Calculated properties

Compound	Theory	Remark	Result
a single Mo adatom on Mo(110) with Zr in a quarter of its top layer	r²SCAN+rVV10	the added element's arrangement is assumed	shortest distance to an Mo atom at the transition state of the lowest-barrier hop 2.20 Å; elevation above the unadsorbed surface's outermost atom at the activated state of the easiest hop 1.64 Å; Bader partial charge at the lowest-barrier hop's transition state -0.24 e; Hirshfeld spin moment (absolute value) of the diffusing adatom at the top of the lowest hopping barrier 0.67 μB
one tungsten atom adsorbed on the bare (001) face of β-phase Mo2N	rev-vdW-DF2	the adatom is metastable, as it's lower once it enters or rearranges the surface	d(ad–Mo), shortest, most stable site 2.51 Å; adsorption height at the most stable site, measured from the clean surface's topmost atom 1.12 Å; Bader charge at the lowest-energy site -0.14 e; magnitude of the Hirshfeld atomic spin population N↑ − N↓ of the adatom at the minimum-energy site 0.00 μB
single Ru adatom on a coherently strained Mo bilayer on a substrate of Ta(110)	r²SCAN+rVV10	the added element's arrangement is assumed	d(ad–Mo), shortest, most stable site 2.39 Å; adsorption height at the most stable site, measured from the clean surface's topmost atom 1.66 Å; Bader charge at the lowest-energy site -0.68 e; magnitude of the Hirshfeld atomic spin population N↑ − N↓ of the adatom at the minimum-energy site 0.00 μB
single W atom adsorbed on a pseudomorphic Mo single layer on W(110)	r²SCAN+rVV10	the added element's arrangement is assumed	shortest distance to an Mo atom at the transition state of the lowest-barrier hop 2.35 Å; elevation above the unadsorbed surface's outermost atom at the activated state of the easiest hop 1.83 Å; Bader partial charge at the lowest-barrier hop's transition state -0.19 e; Hirshfeld spin moment (absolute value) of the diffusing adatom at the top of the lowest hopping barrier 0.00 μB